Compound & Space group & Functional & Result \\
\hline
orthorhombic Ag1 Bi1 Np1 S4 & Imma & r2SCAN+rVV10 & principal EFG component V_zz at the Ag site -0.39 ×10²¹ V/m²; quadrupole asymmetry parameter for silver 0.60; principal EFG component V_zz at the Bi site -7.18 ×10²¹ V/m²; quadrupole asymmetry parameter for bismuth 0.86; magnitude of the Bi quadrupole coupling constant 73.2 MHz; highest zero-field quadrupole resonance frequency of the Bi nuclei 11.4 MHz \\
K2SrNiF6 & Pmmn & r2SCAN+U & principal EFG component V_zz at the K site 1.30 ×10²¹ V/m²; quadrupole asymmetry parameter for potassium 0.60; magnitude of the K quadrupole coupling constant 1.90 MHz; highest zero-field quadrupole resonance frequency of the K nuclei 1.01 MHz; principal EFG component V_zz at the Sr site -5.04 ×10²¹ V/m²; quadrupole asymmetry parameter for strontium 0.68 \\
tetragonal Ba1 P1 Pd2 Sb1 & I4/mmm & r²SCAN & principal EFG component V_zz at the Ba site -2.95 ×10²¹ V/m²; quadrupole asymmetry parameter for barium 0.00; magnitude of the Ba quadrupole coupling constant 16.8 MHz; highest zero-field quadrupole resonance frequency of the Ba nuclei 8.41 MHz; principal EFG component V_zz at the Sb site 16.3 ×10²¹ V/m²; quadrupole asymmetry parameter for antimony 0.00 \\
monoclinic copper silver selenide & C2/m & r²SCAN & principal EFG component V_zz at the Ag site 5.12 ×10²¹ V/m²; quadrupole asymmetry parameter for silver 0.70; principal EFG component V_zz at the Cu site -5.01 ×10²¹ V/m²; quadrupole asymmetry parameter for copper 0.34; magnitude of the Cu quadrupole coupling constant 26.7 MHz; highest zero-field quadrupole resonance frequency of the Cu nuclei 13.6 MHz \\